{"compound": "Au2Se4SiSr", "space_group": "I222, #23", "system": "(100) surface, 16.4 Å film", "method": "HISS", "calculated smallest direct gap [eV]": 2.159}